tetragonal Ir3Ni4W (space group No. 139)
functional: OFR2
DOS within ~0.2 eV of E_F: 0.989 states/eV per atom

rhombohedral CuGa4Zn5 (space group No. 166)
functional: HSE06
remark: doubtful: the k-mesh, or the interpolation on it, may be too coarse
DOS within ~0.2 eV of E_F: 0.340 states/eV per atom

cubic CuGeRh2 (space group No. 225)
functional: HSE06
DOS within ~0.2 eV of E_F: 0.278 states/eV per atom
average electron speed at the Fermi level: 7.387 10⁵ m/s
G_Hill: 83.60 GPa
polycrystalline Young's modulus (Hill): 223.3 GPa
elastic stiffness constant C11: 315.2 GPa
elastic stiffness constant C12: 182.2 GPa

hexagonal indium metal (space group No. 194)
functional: PBEsol
DOS within ~0.2 eV of E_F: 0.414 states/eV per atom